Simulation summary

Compound & Space group & Case & Theory & Remark & Result \\
\hline
rhombohedral C4 Mo1 Ti3 & R-3m & - & DFT-r2SCAN & - & lattice constant a 3.057 Å; lattice constant c 30.12 Å; density 5.878 g/cm³; mean distance to the nearest neighbour 2.163 Å; shortest distance between two atoms 2.159 Å \\
orthorhombic Ag4 Al3 & Immm & (100) surface, t_film = 4.6 Å & DFT-r2SCAN & doubtful & density of states within about 0.2 eV of the Fermi level 0.456 states/eV per atom \\
hexagonal ordered Ta0.5Nb0.5Co2 & P-6m2 & Co_{Nb}^{0}, 36-atom supercell & DFT-r2SCAN & - & mean outward shift of the defect site's first shell of neighbours -0.047 Å; largest shift of a host atom 0.155 Å \\
monoclinic Mo1 Te8 Ti2 Zr1 & P2/m & two-dimensional structure, number of layers: 2 & DFT-r2SCAN & not the ground state & magnetic moment 0.19 μB per atom \\
rhombohedral Mg1 Sc2 Se1 & R-3m & (11-20) surface, t_film = 5.4 Å & DFT-PBEsol & - & surface energy 1.05 J/m² \\
orthorhombic Au1 Co2 Cu2 Hf3 & Ama2 & - & DFT-HSE06 & - & calculated band gap 0.00 eV \\
La2NiCuO6 & R-3 & - & DFT-PBEsol & - & elastic constant C33 300.1 GPa; elastic constant C44 71.59 GPa; Poisson's ratio (Hill average) 0.365; longitudinal speed of sound in a polycrystal 5.841 km/s; transverse speed of sound in a polycrystal 2.691 km/s; elastic Debye temperature 404.6 K \\
monoclinic Ca3 Cu1 Pd1 & P21/m & (010) surface, t_film = 6.3 Å & DFT-PBEsol & - & calculated band gap 0.00 eV \\
TaNiSi & Pnma & (100) surface, 12.3 Å film & DFT-PBEsol & - & surface energy 3.23 J/m² \\
Co3CuAl2 & P4mm & (110) surface, 3.9 Å film & DFT-HSE06 & doubtful & spin polarisation near the Fermi level 46.16 % \\
cubic Co1 Mo1 Ta1 Ti1 & F-43m & (110) surface, t_film = 8.7 Å & EAM (force field) & - & surface energy 1.83 J/m² \\
L10 VRh & - & Co_{Rh}, substituted fraction x = 1/16 & DFT-PBEsol & - & substitution energy 0.51 eV \\
YVO4 & I41/amd & Cr substituting for V, 1 in 8 & r2SCAN+rVV10 & - & substitution energy 2.79 eV \\
tetragonal Au2 Ca1 Ga1 Ge1 & P4/nmm & Au_{Ge}^{0}, 30-atom supercell & r2SCAN+SOC & - & density of states within about 0.4 eV of the Fermi level 0.393 states/eV per atom \\
orthorhombic Ga6 Mn5 & Immm & (001) surface, t_film = 5.9 Å & DFT-HSE06 & - & density of states within about 0.2 eV of the Fermi level 0.336 states/eV per atom; largest spin moment on one atom 4.224 μB \\
rhombohedral Hf2 N4 V1 Zr1 & R3m & Sc_{Hf} (site 2 of 2), substituted fraction x = 1/8 & DFT-r2SCAN & - & spin polarisation near the Fermi level 22.94 %; largest spin moment on one atom 1.714 μB \\
tetragonal Ca1 La1 Se2 & P4/mmm & K_{La}, x_K = 6.25% & DFT-r2SCAN & - & lattice constant a 4.272 Å; lattice constant c 6.054 Å; mean distance from the doped site to its 6 nearest neighbours 3.083 Å; change in volume per atom 0.495 % \\
cubic Ge1 Ir1 Mn1 Ru1 & F-43m & (110) surface, t_film = 8.5 Å & DFT-HSE06 & - & density of states within about 0.2 eV of the Fermi level 0.412 states/eV per atom; spin polarisation near the Fermi level 24.67 %; largest spin moment on one atom 4.342 μB \\
trigonal Hf1 S6 Sn1 Ta1 & P3m1 & - & rMS-RPBEl & - & density of states within about 0.4 eV of the Fermi level 0.228 states/eV per atom \\
tetragonal Ag1 Sc4 Zn5 & P4/mmm & - & MACE-MPA-0 (machine-learned potential) & without LO-TO splitting & highest zone-center phonon 176 cm⁻¹ \\
orthorhombic Ag1 Mg1 Sr1 & Pnma & (100) surface, t_film = 7.7 Å & DFT-PBEsol & - & surface energy 0.73 J/m² \\
triclinic ordered Cs0.25Rb0.75Hg & P1 & - & DFT-HSE06 & - & density of states within about 0.4 eV of the Fermi level 0.522 states/eV per atom; energy of mixing from CsHg and RbHg in the P-1 structure 2.585 meV/atom \\
monoclinic ordered Sn0.4375Si0.5625 & Cm & V_{Sn}^{0} (site 5 of 7), 48-atom supercell & DFT-r2SCAN & - & largest shift of a host atom 2.108 Å \\
cubic Ge1 Ir1 Mg1 Ru1 & F-43m & Sn_{Mg}, substituted fraction x = 1/8 & DFT-r2SCAN & doubtful & substitution energy 0.74 eV \\